We ran DFT (r2SCAN) on the (10-1) surface of Ti3SnO8 in P2 and found that its surface energy σ is 1.36 J/m². When the (10-1) face of Na3GdI2Br4 in C2, no. 5 is calculated with DFT (r2SCAN), the surface energy σ is 0.20 J/m². We ran DFT (r2SCAN) on the (10-11) face of corundum-type Mg4Nb2O9 and found that its surface energy σ is 1.34 J/m². When the (001) face of CsNaTe in P4/nmm, no. 129 is calculated with r²SCAN+rVV10, the surface energy σ is 0.18 J/m².